DFT-PBEsol gives orthorhombic Pt3Fe2Ni in No. 25 a magnetization M of 1.20 μB/atom.
DFT (r2SCAN) predicts that orthorhombic YSc2CrO6 in No. 36 has a magnetization M of 0.30 μB/atom.